Computed values

compound, symmetry, case, expt., theory, result
hexagonal Ta2ZrN3, P-6, -, -, PET-OMat-S (machine-learned potential), heat of formation -1.35 eV atom⁻¹
VPt3, Pm-3m, -1.5% biaxial strain in the (111) plane, "unstrained VPt3 (phase not stated): ordered moment 1 μB (for V, 1.7 K, atomically ordered)", PBEsol, DOS within ~0.2 eV of E_F 1.110 states/eV per atom; mean Fermi speed 2.585 10⁵ m/s; degree of spin polarisation around E_F 73.09 %; maximum local spin moment 1.344 μ_B